Compound & Space group & System & Theory & Remark & Result \\
\hline
wurtzite GaN & P6$_3$mc & P–F defect pair (P$_{N}$–F$_{i}$), charge 0, spin 1/2, about Cs symmetry, nucleus: Ga with 3 N at 1.94 Å and 1 P at 2.25 Å, 2.25 Å from the atom with the most spin, mean of 2 alike & DD-PBE0 on HSE06 geometries & this charge is never the stable one & quadrupole coupling eQVzz/h of ⁶⁹Ga 9.48 MHz; net spin on the atom (in its Voronoi cell) 0.006 electrons \\
ZrSiO4 & I41/amd & Au on Si's site, with the pure elements as reservoirs & HSE06 & not checked against measurements & formation energy with Fermi level in mid gap 11.95 eV; most stable charge with Fermi level in mid gap -1 e; formation energy with Fermi level at valence band top (charge +1) 12.13 eV; formation energy with Fermi level at valence band top (charge 0) 13.25 eV; formation energy with Fermi level at valence band top (charge -1) 15.17 eV; formation energy with Fermi level at valence band top (charge -2) 18.60 eV \\
densified amorphous SiO2 & - & one Xe atom, at one cell's lowest site, centred 2.68 Å from the nearest atom of the undisturbed glass, closest contact Xe to O 3.12 Å, at rest & r2SCAN+rVV10 & the glass is a bond-switching model & harmonic wavenumber of the guest with the glass held still (highest mode) 100 cm-1; harmonic wavenumber of the guest with the glass held still (2nd highest mode) 60 cm-1; harmonic wavenumber of the guest with the glass held still (3rd highest mode) 40 cm-1 \\
CH$_3$CCH$_2$* → CH$_2$CCH$_2$* + H* on the Al-terminated RuAl(100) surface & - & - & harmonic transition-state theory on r2SCAN+rVV10//rev-vdW-DF2 & the same calculation in rev-vdW-DF2 missed its lab check on barriers & log10 of the forward rate constant in s⁻¹ (200 °C) -2.1; log10 of the forward rate constant in s⁻¹ (300 °C) 0.4; log10 of the forward rate constant in s⁻¹ (400 °C) 2.1; log10 of the backward rate constant in s⁻¹ (300 °C, per site at unit coverages) 3.1 \\
β-Si3N4(0001) with 6.0 NH2 and 6.0 NH per nm² & - & reaction N-MoCl4* + NH3 + NH3 → N-MoCl3(NH2)* + NH3·HCl (co-reactant's ligand exchange; following N-H* + MoCl5 → N-MoCl4* + HCl; the grafted Mo is bonded to one N of the surface; one surface proton has also moved), 1.50 nm² cell & transition-state theory on RPBE//r2SCAN+rVV10 & r2SCAN+rVV10 missed its lab check on barriers; the products lie above the transition state; the saddle may be that of another motion & log10 of the rate constant of crossing the barrier in s⁻¹ (from the adsorbed state, 100 °C) -0.5; log10 of the rate constant of crossing the barrier in s⁻¹ (from the adsorbed state, 200 °C) 2.1; log10 of the rate constant of crossing the barrier in s⁻¹ (from the adsorbed state, 300 °C) 3.7; log10 of the rate constant of crossing the barrier in s⁻¹ (from the adsorbed state, 400 °C) 4.9 \\
pyridine (C5H5N) on the clean (111) surface of aluminum & - & non-dissociative adsorption, θ = 0.91 nm⁻² & r2SCAN+rVV10 & this method missed its lab check & adsorption energy (negative if bound) -0.91 eV \\
B3 AlAs & - & substitutional In impurity at the Al site, uncharged & HSE06 & - & distance from In to As (the 4 nearest As) 2.60 Å; stretching force constant between In and As (the 4 nearest As) 6.2 eV/Å² \\
InAs (F-43m) with Si on 3.7% of the As sites (6.6×10²⁰ cm⁻³) & - & periodic array of neutral dopants, at the undoped r2SCAN+rVV10 lattice, no spin-orbit coupling & HSE06 on r2SCAN geometries & not checked against measurements & number of free holes per dopant 1; theoretical band gap of the undoped host 0.394 eV \\
beta-PtI$_2$ & - & - & rev-vdW-DF2 & not checked against measurements & energy of formation (from solid Pt and I₂ gas) -0.38 eV per atom \\
Rh(acac)(CO)2 adsorbed on Rh(111) precovered with 6.4 CH3 per nm² & - & 1.57 nm² cell, acac: acetylacetonate & r2SCAN+rVV10//rev-vdW-DF2 & the same calculation in rev-vdW-DF2 missed its lab check on clean surfaces; the slab's lower magnetic state isn't used & adsorption energy (negative if bound) -2.90 eV; change in adsorption energy from the clean surface (positive if weaker) 1.05 eV \\
a-Al$_2$O$_3$ functionalized with OH at 7.2 groups/nm² & - & S atom (in CH3O3S; bonded to 3 O and C) of reacted MeSO3H (split into CH3O3S (on Al) and H (on O)), at a coverage of 0.90/nm² & r2SCAN ΔSCF on r2SCAN+rVV10 geometries & its lab check passed, but had no case like this; one small patch, and a learned potential made the glass; the surface is metastable, as it has a lower form; other products may be lower & core-level S 2p3/2 binding energy (from the vacuum level of the adsorbate-free surface, calibrated to one measured line) 173.98 eV \\
aqueous [Pb(NH$_3$)$_2$(H$_2$O)$_2$]²⁺ ion & - & distorted seesaw, singlet & ωB97M-V/SMD//B3LYP-D4 with no outer waters & - & intrinsic atomic orbital charge on Pb 1.30 e; mean intrinsic atomic orbital charge per ammonia ligand 0.23 e; mean intrinsic atomic orbital charge per water ligand 0.11 e; intrinsic atomic orbital charge on the most positive H 0.427 e \\
free-standing (101) slab of tetragonal (P42/nmc) HfO$_2$ with 5 cation layers & - & Miller indices based on a 3.6 × 3.6 × 5.2 Å unit cell, each surface carrying 4 extra O in peroxide form per 45 Å² cell & r2SCAN on r2SCAN+rVV10 geometries & not checked against measurements & energy of the crystal that it was cut from relative to the bulk monoclinic (P21/c) phase 147.5 meV per cation \\
MFM capacitor of tetragonal (P4mm) BaTiO$_3$ (001) with its Ni-terminated NiAl(001) top and bottom electrodes shorted & - & 16 cation planes thick, ending in TiO2 below and BaO above, CsCl-type NiAl strained to fit the film, abrupt single-domain model, polarized toward the top interface, reached by spontaneous reversal from the opposite polarity, planes counted from the interface that the polarization points away from & r2SCAN+rVV10 & not checked against measurements & density of states at the Fermi level in cation plane 1 0.23 per eV per cation; density of states at the Fermi level in cation plane 2 0.0051 per eV per cation; density of states at the Fermi level in cation plane 3 0.015 per eV per cation; density of states at the Fermi level in cation plane 4 0.00022 per eV per cation; density of states at the Fermi level in cation plane 5 0.00086 per eV per cation; density of states at the Fermi level in cation plane 6 9.4e-06 per eV per cation \\
clean ruthenium (0001) surface & - & reaction Ru(cymene)(chd) → C16H21Ru* + H* (by C-H scission; Ru(cymene)(chd) = (1,3-cyclohexadiene)(p-cymene)ruthenium) at a full inhibitor layer of bis(dimethylamino)dimethylsilane (bound by SiMe2(NMe2)2 → SiC6H17N2* + ½ H2; 1.9 per nm²), supercell area 1.57 nm², p$_{gas}$ = 10 Pa & transition-state theory on rev-vdW-DF2//r2SCAN+rVV10 & not checked against measurements; an unconfirmed saddle; assumes that the H is carried off; the inhibitors move aside, over an unknown barrier; with estimated vibrations & log10 of the net rate per site in s⁻¹, ignoring competing reactions (150 °C) -19.3; log10 of the net rate per site in s⁻¹, ignoring competing reactions (250 °C) -16.2; log10 of the net rate per site in s⁻¹, ignoring competing reactions (350 °C) -14.0 \\
gaseous CHCl3 & - & name: trichloromethane & r2SCAN-D4//ωB97X-D3(BJ) & - & adiabatic ionization energy 10.80 eV \\
wurtzite Al0.75Sc0.25N with La on 16.7% of the cation sites & - & (0001) film at +1% biaxial strain, one quasi-random Al28Sc12La8N48 cell, single domain & r²SCAN & not checked against measurements & elastic constant C11 215 GPa; elastic constant C12 120 GPa; elastic constant C13 110 GPa; elastic constant C33 200 GPa; elastic constant C44 71 GPa \\
a-GaZnO (Ga:Zn = 1:5) & - & hydroxyl's O at interstitial H (charge +1) & HSE06 ΔSCF on r2SCAN geometries & a learned potential made the glass; some sites include a lasting rearrangement of the glass & scatter (1σ) of the core-level O 1s binding-energy shift (over 8 sites) 0.33 eV \\
gas-phase reaction ZnCl(OiPr) → ZnHCl + Me2CO & - & - & r2SCAN-D4//PBE0-D3(BJ) & not checked against measurements & reaction enthalpy at 298 K 69.8 kJ/mol \\
adsorbed Nb(CH$_3$O)$_2$ on Si-terminated NbSi$_2$(10-12) & - & - & rev-vdW-DF2 & - & net Bader charge on the adsorbate 0.10 e; work function change on adsorption (one adsorbate per 1.53 nm²) -0.70 eV; highest harmonic wavenumber of the adsorbate 3037 cm-1 \\
single O atom interacting with a perfect free-standing monolayer of 1H-MoS$_2$ & - & in its as-landed position & r2SCAN+rVV10 & - & distance from the sheet's mid-plane 2.93 Å; Bader charge of O -1.16 e; magnetic moment in the PAW sphere of O 0.00 μB; shortest distance from the guest O to the sheet's S 1.47 Å; largest displacement of an atom of the sheet 0.11 Å; net spin moment 0.00 μB \\
Ti(0001) with one top-layer Ti atom replaced by Br & - & off-site relaxation of Br & r2SCAN+rVV10 on rescaled rev-vdW-DF2 geometries & the same calculation in rev-vdW-DF2 missed its lab check on pure metals; magnetic, but relaxed without spin; metastable, as the impurity lies lower away from the site & substitution energy (Br taken from gaseous HBr minus ½ H2, Ti returned to solid Ti) -2.25 eV; segregation energy (from the like site 4.5 Å deep, negative if this site is favored) -3.24 eV \\
gas-phase reaction TiCp(OMe)3 + H2 → TiCpH(OMe)2 + MeOH & - & - & ωB97M(2)//PBE0-D3(BJ) & not checked against measurements & activation enthalpy at 298 K (one step, from separated reactants) 144.5 kJ/mol \\
gas-phase reaction NiMe2(cod) → NiMe(cod) + Me & - & cod: 1,5-cyclooctadiene & a collision-limit estimate on ωB97M-V//PBE0-D3(BJ) & not checked against measurements; unsure, as CCSD(T) disagrees & log10 of an upper bound on the high-pressure rate constant in s⁻¹ (200 °C) 0.5; log10 of an upper bound on the high-pressure rate constant in s⁻¹ (300 °C) 3.8; log10 of an upper bound on the high-pressure rate constant in s⁻¹ (400 °C) 6.0 \\
bare (101)-oriented anatase TiO$_2$ substrate & - & ordered monolayer of the amine C10H6F17N (R-NH2 → RNH2*, R = 1H,1H,2H,2H-perfluorodecyl), surface density 3.45 molecules per nm², 2 in each cell & r2SCAN+rVV10 on rev-vdW-DF2 geometries & this kind of calculation missed its lab check; such changes were mostly too negative & change in work function on coating (the step in the vacuum level, with no band bending) -0.99 eV \\
an isolated pair of neutral He and Br atoms & - & lowest electronic state found, head-on collision, by centre-of-mass energy & scalar-relativistic LDA & not checked against measurements & distance of closest approach (at 1 eV) 1.710 Å; distance of closest approach (at 3 eV) 1.443 Å; distance of closest approach (at 10 eV) 1.127 Å; distance of closest approach (at 30 eV) 0.850 Å; distance of closest approach (at 100 eV) 0.605 Å; distance of closest approach (at 300 eV) 0.4047 Å \\
gas-phase RuS$_2$ fragmenting into RuS and atomic sulfur & - & - & r2SCAN-D4//ωB97X-D3(BJ) & not checked against measurements; a ground state's spin is unsure & bond dissociation energy at 0 K 4.00 eV \\
zinc-blende AlP & F-43m & substitutional Sb impurity at the Al site, q = +2, defect density 1×10²⁰ cm⁻³, without phonon-carrier scattering & PBEsol (partly with r2SCAN force constants) + T-matrix and Boltzmann transport & the same calculation in r2SCAN missed its lab check on dopants that give free carriers; the defect's scattering is probably a little low & reduction of the lattice thermal conductivity at 300 K 56 %; added thermal resistivity at 300 K 16 m K/kW \\
gas-phase reaction CoCp(CO)2 + SiH(NH2)3 → CoH(CO)2 + Si(NH2)3(cyclo[CHCHCHCHCH]) & - & second reactant: a molecular model of a hydride on nitride; surface modeled: silicon nitride & ωB97X-D3(BJ) & - & reaction entropy at 298 K and 1 bar 46.8 J/(mol K); zero-point contribution to the reaction enthalpy -16.3 kJ/mol \\
Hf0.5Zr0.5O2/SiO2 on Si(001) & - & Si atom (bonded to 1 O at 1.64 Å and 3 Si at 2.33 to 2.44 Å; 0.6 Å into the Si from the Si/SiO2 interface at the channel's lower face) in a stack & HSE06 ΔSCF & atoms' shifts narrowly missed their lab check; one small model of the interface; the frozen core made Si's shifts 12% too large in test molecules & core-level Si 2p binding-energy shift (relative to the mean line inside the Si) 0.98 eV \\
clean Si(001)-(2×1) surface with Ge as the topmost atomic layer & - & reaction Sn (adatom) + Ge (top layer) → Sn (top layer) + Ge (adatom) (an adatom's exchange into the top layer), 2.36 nm² supercell & RPBE//r2SCAN+rVV10 & not checked against measurements & reaction energy 0.39 eV; reaction energy (to the product, at the best site found) 0.21 eV \\
the reaction cyclo[CCCHCHCH]* → CHCHCHCC* on Ni/Si-terminated NiSi(111) precovered with 13.0 Si per nm² & - & 1.16 nm² cell & optB88-vdW//rev-vdW-DF2 & not checked against measurements & reaction energy (each species adsorbed separately) 1.02 eV \\